* NbNi2 in No. 63, (100)-oriented surface, slab thickness = 7.8 Å: DFT (PBEsol) WF 5.15 eV
* TiMn2Ga5 in No. 139, (100)-oriented surface, slab thickness = 7.6 Å: HSE06 hybrid DFT (remark: doubtful) WF 4.44 eV
* Ta2NbIn2Se6 in R32, (10-11) surface, 15.2 Å film: HSE06 hybrid DFT WF 4.21 eV
* Rh4Co in No. 12, (001)-oriented surface, slab thickness = 16.8 Å: r2SCAN meta-GGA WF 4.84 eV
* Mg5Y in No. 123, (101)-oriented surface, slab thickness = 16.7 Å: HSE06 hybrid DFT WF 3.58 eV
* BaCaF2 in R-3m, (10-10) surface, 7.5 Å film: r2SCAN+SOC WF 2.46 eV
* NbRu3 in No. 194, (0001)-oriented surface, slab thickness = 6.5 Å: HSEsol (remark: doubtful: the k-mesh, or the interpolation on it, may be too coarse) WF 4.55 eV
* BaZrP2 in No. 166, (11-20)-oriented surface, slab thickness = 9.8 Å: TM WF 3.33 eV
* HfZr4Zn in P4/mmm, (101) surface, 12.2 Å film: DFT (PBEsol) WF 3.51 eV
* BaPtZn in No. 194, (11-20)-oriented surface, slab thickness = 4.4 Å: r2SCAN+SOC (remark: doubtful) WF 2.52 eV
* Mg3HfAu4 in P4/mmm, (110) surface, 11.4 Å film: r2SCAN+SOC WF 4.09 eV
* ScPtGe in Pnma, (001) surface, 3.7 Å film: r2SCAN meta-GGA WF 3.21 eV
* LaRu2SiAs in No. 107, (100)-oriented surface, slab thickness = 10.5 Å: HSE06 hybrid DFT WF 4.06 eV
* VOF in P41212, (001) surface, 6.1 Å film: DFT-LDA WF 4.30 eV
* Pd4AuSn in No. 12, (110)-oriented surface, slab thickness = 14.2 Å: HSE06 hybrid DFT WF 4.69 eV
* LaFe in No. 166, (11-20)-oriented surface, slab thickness = 7.9 Å: DFT (PBEsol) WF 3.00 eV
* Fe2Ni3Cu in No. 123, (101)-oriented surface, slab thickness = 12.1 Å: HSE06 hybrid DFT WF 4.08 eV
* Cu2InSn in No. 59, (001)-oriented surface, slab thickness = 7.1 Å: SOGGA WF 3.87 eV
* ScPtGaAl in Cmc21, (010) surface, 9.7 Å film: HISS WF 3.47 eV
* Pt4PdZn5 in No. 123, (110)-oriented surface, slab thickness = 8.0 Å: DFT-LDA WF 5.02 eV
* TiRu2Al in No. 123, (110)-oriented surface, slab thickness = 4.3 Å: DFT (PBEsol) WF 4.65 eV
* Ca3Mg2Al7 in No. 12, (100)-oriented surface, slab thickness = 9.2 Å: HSE06 hybrid DFT WF 3.42 eV
* La2CrAl3 in No. 194, (10-10)-oriented surface, slab thickness = 14.8 Å: DFT (PBEsol) WF 2.89 eV
* Hf2WGa2 in No. 127, (100)-oriented surface, slab thickness = 13.8 Å: DFT-LDA WF 4.33 eV
* PdAsO4 in No. 109, (110)-oriented surface, slab thickness = 6.9 Å: r2SCAN+D3(BJ)-ATM WF 7.33 eV
* VRuIrGa in No. 216, (110)-oriented surface, slab thickness = 6.4 Å: vdW-DF-cx WF 4.62 eV
* Zr3PtNi2Zn3 in No. 189, (10-10)-oriented surface, slab thickness = 12.0 Å: DFT (PBEsol) WF 3.86 eV
* Sc4CSn2 in No. 139, (001)-oriented surface, slab thickness = 22.2 Å: HSE06 hybrid DFT WF 3.47 eV
* CrB-type SrGe in Cmcm, (001) surface, 6.2 Å film: vdW-DF3-opt2 WF 3.20 eV
* HfNiSi in No. 166, (10-11)-oriented surface, slab thickness = 3.5 Å: HSE12s WF 3.56 eV
* Mn3Co4Ga in I4/mmm, (100) surface, 7.9 Å film: HSE06 hybrid DFT WF 4.35 eV
* Hf2VSnSe8 in No. 10, two-dimensional (2D) nanosheet, layer count 2: GAM (remark: not the ground state; doubtful) WF 5.34 eV